Computed values

V2CP MAX phase (space group P63/mmc), (10-12) surface
functional: DFT-r2SCAN
vacuum work function: 3.63 eV

MnGa3 (space group Pm-3m), double counting: fixed, bands: pbesol, kelvin: 600
functional: PBEsol+DMFT at 600 K with a fixed double counting, paramagnetic
DMFT spectral gap in the paramagnetic state: 0.0 eV
maximum persistent local magnetic moment along one axis in the paramagnetic state (DMFT): 3.30 μB
maximum instantaneous local moment along a single axis (DMFT): 3.46 μB

(100)-oriented K2SiN2 surface (space group No. 72)
functional: DFT-r2SCAN
surface energy σ: 0.36 J m-2

Ra4Hf3O10 (space group No. 139)
functional: the RPA on the bulk modulus (on r2SCAN's orbitals)
bulk modulus in the random-phase approximation: 130.9 GPa

ZrPd15In4 (space group No. 123)
functional: DFT-r2SCAN
E_f: -0.56 eV/atom

(0001)-oriented Ni10ZnP3 surface (space group No. 164), no spin
functional: DFT-r2SCAN
surface energy σ: 1.71 J m-2

NaAcS2 (space group I41/amd), (101) surface
functional: r2SCAN+rVV10
surface energy σ: 0.60 J m-2

titanium(III) phosphide (TiP) (space group No. 109), no spin
functional: DFT-r2SCAN
V/N: 15.6 Å3/atom